First-principles data

Cl-modified MgO(100) (O → 2 Cl, 0.7 per nm²), initially bare, recoil ejection of Mg from the surface, outward normal recoil of Mg (4 Mg-O, 1 Mg-Cl surface bonds, depth 2.45 Å below the top atom), cell area 1.41 nm², 0 K
functional: r²SCAN
mean length of its Mg-O bonds to the surface (before the kick): 2.06 Å
length of its Mg-Cl bond to the surface (before the kick): 2.55 Å
Bader charge of the kicked Mg (before the kick): 1.67 e
mean Bader charge of the Cl bonded to it (before the kick): -0.89 e
mean Bader charge of the O bonded to it (before the kick): -1.67 e